| Crystal | Symmetry | System | Method | Result |
|---|---|---|---|---|
| SrTaIr2Al | I-4m2 | at the lattice parameters of SrHfIr2Al | v2-sregTM | DOS near EF (about ±0.2 eV) 0.685 states/eV per atom |
| Rb2KPdCl6 | I4/m | - | HSE06 | volume per atom 30.3 Å^3/atom |
| V2PtSi2 | Immm | - | r2SCAN | theoretical energy band gap 0.00 eV |
| Ta2NbN3 | P-62c | - | r2SCAN | ab-plane electron-phonon resistivity at 300 K 12.53 micro-ohm cm; phonon-limited resistivity along the c axis at 300 K 12.35 micro-ohm cm; dimensionless electron–phonon coupling λel-ph 0.118; electronic mean free path ℓ at 300 K 31.54 nm |